First-principles data

| Crystal | Symmetry | System | Method | Result |
|---|---|---|---|---|
| rock-salt CdS | Fm-3m | Fe substituting for Cd, 1 in 27 | DFT-r2SCAN | cell length a 5.442 Å; mean dopant-site bond length (CN = 6) 2.558 Å; change in cell volume per atom -0.637 % |
| CaTlTeI | R3m, no. 160 | - | r²SCAN+rVV10 | cell length a 4.510 Å; c 25.33 Å; crystal density 5.572 g/cm^3; mean nearest-neighbour distance 3.178 Å; mean interlayer distance 8.442 Å |
| A15 Nb3Pt | Pm-3n, no. 223 | substitutional Lu impurity at the Pt site, site fraction 1/8 | DFT-r2SCAN | cell length a 5.200 Å; mean dopant-site bond length (CN = 12) 2.962 Å; change in cell volume per atom 1.661 % |
| Ag2Ga3Al6 | R-3m, no. 166 | - | DFT-r2SCAN | cell length a 2.928 Å; c 73.26 Å |